compound	case	functional	remark	result
N vacancy decorated with 2 H atoms in the interfacial region of Si$_{3}$N$_{4}$ on Si(001)	in the amorphous Si$_{3}$N$_{4}$, 0.3 Å away from interface 1	r2SCAN	one site in one model; shallow levels aren't counted	thermodynamically stable charge state with the Fermi level at the Si valence band maximum 1 e; stable charge state at the Si CBM -1 e
H-terminated Ge(111) (one H per surface Ge atom)	etch step (*Ge)GeHCl2 → *GeH + GeCl2(g) (GeCl2 leaving), computational cell spanning 1.25 nm² in the surface plane	r2SCAN+rVV10	-	d(Ge–H) of the new bond in the product 1.54 Å
product complex of the gas-phase protolysis Cu(hfac)(cod) + HI → Cu(cod)I + Hhfac	singlet; Hhfac: hexafluoroacetylacetone (enol), cod: 1,5-cyclooctadiene, hfac: hexafluoroacetylacetonate	ωB97X-D3(BJ)	-	distance between the Cu and O atoms whose bond is broken in the reaction 2.24 Å; Cu-O Mayer bond order (bond broken by the reaction) 0.13; distance between the H and I atoms whose bond is broken in the reaction 2.57 Å; H-I Mayer bond order (bond broken by the reaction) 0.17; r(Cu–I) for the bond made in the reaction 2.49 Å; Mayer bond index of the Cu-I bond that the reaction creates 0.77
the aqueous cleavage of the Si-H bond of Si-H at a corner of a ten-atom cage cut from silicon and capped with H, as on a (111) face (a cluster model of silicon) by acid hydrolysis with H3O⁺	3 further explicit waters, etchant at 1 mol/L, direct path with no adduct	ωB97M-V/C-PCM//B3LYP-D4	this method missed its lab check; probably too high, as the hydronium must stay beside the bond	ΔG$_{RC}$ relative to isolated reactants (T = 25 °C) 40.8 kJ mol⁻¹; Gibbs free energy of activation for Si–O bond formation, Si–H bond cleavage and 2 H transfers at 25 °C relative to the separated reactants 197.2 kJ mol⁻¹; G(product complex) − G(separated reactants) at 25 °C 4.0 kJ mol⁻¹